With DFT (r2SCAN), we obtain for Sc4ZrIn2 (P-1) a mean Bader basin volume (Sc) of 16.1 Å³, a mean Bader basin volume (Zr) of 26.4 Å³ and a mean Bader basin volume (In) of 36.3 Å³.